When HfP2O6Cl2 (P-3m1) is calculated with evGW0@PBEsol, the calculated band gap is 8.0 eV.
We ran PBEsol on Fe_Ni^0 (next to 4 Co, 4 Ni and 4 Pd) in Co2FeNi4Pd (P-4m2, No. 115) (32-atom cell, μi = μi(pure element)) and found that its formation energy is -0.2 eV.
We ran PBEsol on the (100) surface plane of Au6CuIn2 (P42/mnm, No. 136) (slab thickness = 8.8 Å) and found that its surface energy is 1.0 J/m².
When the (001) surface plane of BaBi2In3 (C2/m, No. 12) (slab thickness = 7.9 Å) is calculated with r2SCAN, the calculated band gap is 0.0 eV.
We ran HSE06 on Sn_Al (site 4 of 4) in Al9CuMoW (P312, No. 149) (1 of 27 replaced) and found that its density of states within about 0.4 eV of the Fermi level is 0.379 states/eV per atom.
We ran HSE06 on Cu substituting for Cd in CdGe2O5 (P-1) (1 in 4) (remark: doubtful: it includes the strain energy of another functional's geometry) and found that its substitution energy is 1.4 eV.
When Al_Si (site 2 of 2) in CaPd3Si2 (Imm2, No. 44) (1 of 12 replaced) is calculated with HSE12, the density of states within about 0.4 eV of the Fermi level is 0.255 states/eV per atom.
We ran PBEsol on the (010) surface of Cu2SiSe3 (Cc) (17.4 Å film) and found that its calculated smallest direct gap is 0.698 eV.